DFT results

## gas-phase reaction TeMe(hmds) → TeMe + hmds, hmds: bis(trimethylsilyl)amido
CCSD(T)//PBE0-D3(BJ) results
remark: not checked against measurements; spin-orbit coupling is treated only roughly
bond dissociation enthalpy at 298 K: 247.6 kJ mol⁻¹

## gas-phase reaction RuH2(PF3)4 → RuH2(PF3)3 + PF3
r²SCAN-D4//PBE0-D3(BJ) results
remark: this method missed its lab check
bond dissociation enthalpy at 298 K: 192.8 kJ mol⁻¹

## gas-phase reaction Ti(SH)4 → Ti(SH)3 + SH
ωB97M(2)//PBE0-D3(BJ) results
remark: not checked against measurements
bond dissociation enthalpy at 298 K: 312.2 kJ mol⁻¹

## the gas-phase reaction SiH3(SMe) → SiH3 + SMe
ωB97M-V//PBE0-D3(BJ) results
remark: not checked against measurements
bond dissociation enthalpy at 298 K: 353.1 kJ mol⁻¹
Gibbs free energy of reaction at 298 K and 1 bar: 308 kJ mol⁻¹
Gibbs free energy of reaction at 500 K and 1 bar: 277 kJ mol⁻¹
Gibbs free energy of reaction at 700 K and 1 bar: 246 kJ mol⁻¹

## gas-phase reaction Ru(CO)4(SMe2) → Ru(CO)4 + Me2S
ωB97M-V//PBE0-D3(BJ) results
remark: this method missed its lab check
bond dissociation enthalpy at 298 K: 105.8 kJ mol⁻¹
Gibbs free energy of reaction at 298 K and 1 bar: 55 kJ mol⁻¹
Gibbs free energy of reaction at 500 K and 1 bar: 18 kJ mol⁻¹
Gibbs free energy of reaction at 700 K and 1 bar: -18 kJ mol⁻¹

## gas-phase reaction Al(NMe2)(OH)2 → Al(NMe2)(OH) + OH
ωB97M-V//PBE0-D3(BJ) results
remark: not checked against measurements
bond dissociation enthalpy at 298 K: 543.7 kJ mol⁻¹
Gibbs free energy of reaction at 298 K and 1 bar: 497 kJ mol⁻¹
Gibbs free energy of reaction at 500 K and 1 bar: 465 kJ mol⁻¹
Gibbs free energy of reaction at 700 K and 1 bar: 434 kJ mol⁻¹

## gas-phase reaction GaI → Ga + I
CCSD(T)//PBE0-D3(BJ) results
remark: not checked against measurements; spin-orbit coupling is treated only roughly
bond dissociation enthalpy at 298 K: 328.8 kJ mol⁻¹

## the gas-phase reaction SiF3(NMe2) → SiF2(NMe2) + F
ωB97M-V//PBE0-D3(BJ) results
bond dissociation enthalpy at 298 K: 679.0 kJ mol⁻¹
Gibbs free energy of reaction at 298 K and 1 bar: 636 kJ mol⁻¹
Gibbs free energy of reaction at 500 K and 1 bar: 606 kJ mol⁻¹
Gibbs free energy of reaction at 700 K and 1 bar: 575 kJ mol⁻¹

## the gas-phase reaction Zr(OMe)3(OSiMe3) → Zr(OMe)3 + OSiMe3
r²SCAN-D4//PBE0-D3(BJ) results
remark: not checked against measurements
bond dissociation enthalpy at 298 K: 523.7 kJ mol⁻¹

## the gas-phase reaction GeMe3(NHtBu) → GeMe3 + NHtBu
r²SCAN-D4//PBE0-D3(BJ) results
remark: not checked against measurements
bond dissociation enthalpy at 298 K: 315.9 kJ mol⁻¹

## gas-phase reaction ZnMe(CH2SiMe3) → ZnMe + CH2SiMe3
PBE0-D3(BJ) results
remark: the same calculation in ωB97M-V missed its lab check
bond dissociation enthalpy at 298 K: 299.8 kJ mol⁻¹
reaction entropy at a temperature of 298 K and a pressure of 1 bar: 170 J/(mol K)

## gas-phase reaction GeMe3(NHMe) → GeMe3 + NHMe
CCSD(T)//PBE0-D3(BJ) results
remark: not checked against measurements
bond dissociation enthalpy at 298 K: 346.8 kJ mol⁻¹

## the gas-phase reaction Nb(NtBu)Et3 → Nb(NtBu)Et2 + Et
PBE0-D3(BJ) results
remark: not checked against measurements
bond dissociation enthalpy at 298 K: 264.4 kJ mol⁻¹
reaction entropy at a temperature of 298 K and a pressure of 1 bar: 178 J/(mol K)

## gas-phase reaction SbCl3(C2H4) → SbCl3 + C2H4
r²SCAN-D4//PBE0-D3(BJ) results
remark: not checked against measurements; a ligand is only loosely held
bond dissociation enthalpy at 298 K: 14.0 kJ mol⁻¹

## gas-phase reaction CuCl(CO) → CuCl + CO
PBE0-D3(BJ) results
remark: this method missed its lab check
bond dissociation enthalpy at 298 K: 175.8 kJ mol⁻¹
reaction entropy at a temperature of 298 K and a pressure of 1 bar: 145 J/(mol K)

## gas-phase reaction Al(OEt)3 → Al(OEt)2 + OEt
r²SCAN-D4//PBE0-D3(BJ) results
remark: not checked against measurements
bond dissociation enthalpy at 298 K: 445.7 kJ mol⁻¹